According to r2SCAN+D3(BJ), AuCl3 (gold trichloride) [P21/c] has a computed direct band gap of 1.502 eV.

At the DD-r2SCANH level, C16F8I2 [P21/c] (at a pressure of 8 GPa) shows a computed direct band gap of 3.296 eV.

At the HSE06@PBE level, ordered AlP0.125As0.375Sb0.5 [C2] shows a computed direct band gap of 1.811 eV.

According to TASK, K2AgF3 [P-3m1] has a computed direct band gap of 3.890 eV.

According to HSE06, Ca3Se2S [Pm] has a computed direct band gap of 3.384 eV.

According to LDA, PdSnTeSe3 [P21] (-2% uniaxial strain along [010]) has a computed direct band gap of 0.433 eV.

At the B3PW91 level, HgBe3S3Se [Pmm2] shows a computed direct band gap of 3.174 eV.

According to HSE06, Mn2HfTeO8 [Cmmm] (spins alternating (001) planes) has a computed direct band gap of 2.864 eV and a highest spin moment of any atom of 3.768 μ_B.